Within PBEsol, MgSc4ZnO8 (space group R3m) is found to have a computed widest gap near the Fermi level of 3.899 eV and a computed gap between filled and empty levels of 3.899 eV.

Within HISS, the (11-20) surface of Cd3Hg2S2Te3 (space group R3m) (4.4 Å film) is found to have a computed band gap of 2.7 eV.